Simulation summary

Formula; Case; Method; Remark; Heat of reaction at 298 K (ΔH) [eV]
reaction Mo(N(CH3)2)4(g) + 8 HCOOH(g) → Mo(s) + 16 CO(g) + 20 H2(g) + 2 N2(g); -; ωB97M(2) with measured sublimation enthalpies; the same calculation in ωB97M-V missed its lab check; 12.39
reaction Rh(cod)Cp(g) + 13/4 chd(g) → Rh(s) + 65/12 C6H6(g) + 21/4 H2(g); chd: 1,3-cyclohexadiene, cod: 1,5-cyclooctadiene; ωB97M(2) with measured sublimation enthalpies; the same calculation in ωB97M-V missed its lab check; -0.78
the reaction MoF5(g) + 13/2 SiH2Cl2(g) → MoSi2(s) + 13/4 SiCl4(g) + 5/4 SiF4(g) + 13/2 H2(g); -; ωB97M(2) with measured sublimation enthalpies and rev-vdW-DF2's formation energy of the solid; the same calculation in ωB97M-V missed its lab check; -8.91
reaction Ru(CO)₅(g) + 6 Al(CH₃)₃(g) → RuAl₆(s) + 5 CO(g) + 18 CH₃(g); -; ωB97M(2) with measured sublimation enthalpies and rev-vdW-DF2's formation energy of the solid; the same calculation in ωB97M-V missed its lab check; 31.83
reaction Ni(dmap)2(g) + SiH3N(CH3)2(g) → NiSi(s) + 2 CH3N(CH3)CH2C(CH3)O(g) + CH3NCH2(g) + 3 H2(g); dmap: 1-dimethylamino-2-propoxide; ωB97M(2) with measured sublimation enthalpies and rev-vdW-DF2's formation energy of the solid; the same calculation in ωB97M-V missed its lab check; 1.85
Ru(CO)₅/SiH₂I₂ process 2 Ru(CO)₅ (gas) + 6 SiH₂I₂ (gas) -> Ru₂Si₃ (solid) + 3 SiI₄ (gas) + 10 CO (gas) + 6 H₂ (gas); -; CCSD(T) with measured sublimation enthalpies and rev-vdW-DF2's formation energy of the solid; -; -0.11
reaction Nb(CH3O)5(g) + Si2H6(g) → NbSi2(s) + 5 CO(g) + 21/2 H2(g); -; ωB97M(2) with measured sublimation enthalpies and rev-vdW-DF2's formation energy of the solid; the same calculation in ωB97M-V missed its lab check; 5.58
reaction Co(EtCp)2(g) + 4 SiH3Cl(g) → CoSi2(s) + 2 cyclo[C(CHCH3)CHCHCHCH](g) + 2 SiCl2(g) + 7 H2(g); -; ωB97M(2) with measured sublimation enthalpies and rev-vdW-DF2's formation energy of the solid; the same calculation in ωB97M-V missed its lab check; 4.48
reaction RhH(PF3)4(g) + Al(C2H5)3(g) → RhAl(s) + 4 PF3(g) + 3 C2H4(g) + 2 H2(g); -; ωB97M(2) with measured sublimation enthalpies and rev-vdW-DF2's formation energy of the solid; the same calculation in ωB97M-V missed its lab check; 2.49
reaction Ti(N(CH3)2)4(g) + 3 Al(C2H5)3(g) → Al3Ti(s) + 4 CH3NCH2(g) + 9 C2H4(g) + 13/2 H2(g); -; ωB97M(2) with measured sublimation enthalpies and rev-vdW-DF2's formation energy of the solid; the same calculation in ωB97M-V missed its lab check; 11.72
the reaction Ni(PF3)4(g) + 2 SiH3N(CH3)2(g) → NiSi2(s) + 4 PF3(g) + 2 CH3NCH2(g) + 4 H2(g); -; ωB97M(2) with measured sublimation enthalpies and rev-vdW-DF2's formation energy of the solid; the same calculation in ωB97M-V missed its lab check; 5.15
reaction RuCp2(g) + CH3CH(CH3)OH(g) → Ru(s) + 2 CpH(g) + CH3C(CH2)OH(g); -; CCSD(T) with measured sublimation enthalpies; -; 1.60
reaction Ti(N(CH3)2)4(g) + 2 SiCl4(g) + 2 H2(g) → TiSi2(s) + 4 CH3NCH2(g) + 8 HCl(g); -; ωB97M-V with measured sublimation enthalpies and rev-vdW-DF2's formation energy of the solid; this method missed its lab check; 9.77
the reaction 3 Mo(PF3)6(g) + SiH4(g) → Mo3Si(s) + 18 PF3(g) + 2 H2(g); -; ωB97M-V with measured sublimation enthalpies and rev-vdW-DF2's formation energy of the solid; this method missed its lab check; 5.27
the reaction IrCl(CO)3(g) + 1/4 Si2H6(g) → Ir(s) + 1/2 SiCl2(g) + 3 CO(g) + 3/4 H2(g); -; CCSD(T) with measured sublimation enthalpies; -; 1.24
the reaction Ni(dmap)2(g) + H2(g) → Ni(s) + 2 CH3CHCHN(CH3)CH3(g) + 2 H2O(g); dmap: 1-dimethylamino-2-propoxide; ωB97M-V with measured sublimation enthalpies; this method missed its lab check; 0.01
reaction Rh(Me-amd)(CO)2(g) + 3 SiH2Cl2(g) → RhSi(s) + 2 SiHCl3(g) + CH3NCCH2(g) + HCN(g) + 2 CO(g) + 7/2 H2(g); Me-amd: N,N'-dimethylacetamidinate; ωB97M(2) with measured sublimation enthalpies and rev-vdW-DF2's formation energy of the solid; the same calculation in ωB97M-V missed its lab check; 1.75
deposition of WSi₂(s) from WBr₅(g) and 9/2 SiH₃CH₃(g), releasing 5/2 SiBr₂(g), 27/4 H₂(g) and 9/2 CH₃(g); -; ωB97M-V with measured sublimation enthalpies and rev-vdW-DF2's formation energy of the solid; this method missed its lab check; 7.96
reaction 2 Ni(acac)2(g) + SiCl4(g) + 4 H2(g) → Ni2Si(s) + 4 CH3C(O)CHCCH2(g) + 4 HCl(g) + 4 H2O(g); acac: acetylacetonate; ωB97M(2) with measured sublimation enthalpies and rev-vdW-DF2's formation energy of the solid; the same calculation in ωB97M-V missed its lab check; 8.68
the reaction 8 Al(CH3CH(CH2)CH3)3(g) + Ta(CH3)3Cl2(g) → Al3Ta(s) + 3 Al(CH3CH(CH2)CH3)2(CH3)(g) + 2 Al(CH3CH(CH2)CH3)2Cl(g) + 14 CH3C(CH2)CH3(g) + 7 H2(g); -; ωB97M(2) with measured sublimation enthalpies and rev-vdW-DF2's formation energy of the solid; the same calculation in ωB97M-V missed its lab check; 6.88
reaction 2 CoCp2(g) + 5 Al(CH3)3(g) + 35/2 H2(g) → Co2Al5(s) + 10 C2H4(g) + 15 CH4(g); -; ωB97M-V with measured sublimation enthalpies and rev-vdW-DF2's formation energy of the solid; this method missed its lab check; -13.26
reaction IrH(PF₃)₄(g) + 1/3 Si₃H₈(g) → IrSi(s) + 4 PF₃(g) + 11/6 H₂(g); -; ωB97M(2) with measured sublimation enthalpies and rev-vdW-DF2's formation energy of the solid; the same calculation in ωB97M-V missed its lab check; 1.45
reaction 3 Rh(acac)(CO)2(g) + 4 SiH4(g) → Rh3Si4(s) + 3 CH3CCH(g) + 3 CH2CO(g) + 6 CO(g) + 13/2 H2(g) + 3 H2O(g); acac: acetylacetonate; CCSD(T) with measured sublimation enthalpies and rev-vdW-DF2's formation energy of the solid; -; 3.83
reaction Ni(tmeda)Cl2(g) + 11/3 AlH3(N(CH3)3)(g) → NiAl3(s) + 2/3 AlCl3(g) + tmeda(g) + 11/3 N(CH3)3(g) + 11/2 H2(g); tmeda: tetramethylethylenediamine; ωB97M(2) with measured sublimation enthalpies and rev-vdW-DF2's formation energy of the solid; the same calculation in ωB97M-V missed its lab check; -1.65